First-principles data

When a substitutional silicon impurity at the boron site (Si(B)) in calcite-type gallium borate (space group R-3c, no. 167) (sublattice concentration 1/8) is calculated with r2SCAN (remark: doubtful: it includes the strain energy of another functional's geometry), the substitution energy is 3.32 eV.
When tetragonal ordered AgI0.5Br0.5(100) (space group P4/nmm, no. 129) (slab thickness = 8.6 Å) is calculated with HSE06@PBE, the IP is 6.50 eV.
We ran r2SCAN on monoclinic Ag4Pb2SiGeS8 (space group C2, no. 5) (remark: doubtful: it includes the strain energy of another functional's geometry) and found that its formation energy from the elements is -0.34 eV/atom.
When triclinic Zn4Si3GeN8 (space group P1, no. 1) is calculated with LDA, the mass per unit volume is 5.349 g/cm3, the mean nearest-neighbour (NN) spacing is 1.811 Å, the length of lattice vector a is 5.032 Å, the b is 5.255 Å, the length of lattice vector c is 6.228 Å and the mean bond length at the Ge site for 4-fold coordination is 1.842 Å.
When a substitutional aluminum impurity at the germanium site (Al(Ge)) in rhombohedral Cd2SnGeO6 (space group R3, no. 146) (sublattice concentration 1/4) is calculated with PBE+D3(BJ) (remark: doubtful: the moment doesn't fit the electron count, so bands are partly filled on this k-mesh), the net spin magnetic moment per cell is 0.587 μ_B and the highest spin moment of any atom is 0.038 μ_B.
We ran MACE-MPA-0 (machine-learned potential) on tetragonal Co2FeAl(110) (space group P4/mmm, no. 123) (slab thickness = 4.0 Å) and found that its surface energy per unit area is 2.09 J m-2.
We ran PBEsol on orthorhombic TiHf2NbO8 (space group Pmmm, no. 47) and found that its magnetic moment per atom is 0.03 μB/atom.
We ran MS2 on monoclinic In3GaP2As2(010) (space group Cm, no. 8) (slab thickness = 6.2 Å) (remark: doubtful: it includes the strain energy of another functional's geometry) and found that its surface energy per unit area is 0.69 J m-2.
We ran MACE-MPA-0 (machine-learned potential) on a neutral Li vacancy in InLiO (space group P4/mmm) (24-atom cell, from the pure elements) and found that its defect formation enthalpy ΔHf is 2.60 eV.
We ran PBE on a substitutional arsenic impurity at the oxygen site (As(O)) in B1 magnesia (sublattice concentration 1/27) and found that its substitution energy is 10.51 eV.
When wurtzite gallium antimonide(10-10) (slab thickness = 11.2 Å) is calculated with LAK, the E_vac − E_CBM is 3.89 eV. In the lab, GaSb (zinc blende, F-43m) shows an electron affinity of 4.06 eV.
When tetragonal ZrCd2(110) (space group I4/mmm, no. 139) (slab thickness = 11.0 Å) is calculated with PBEsol, the average DOS within approximately ±0.2 eV of the Fermi level is 0.790 states/eV per atom.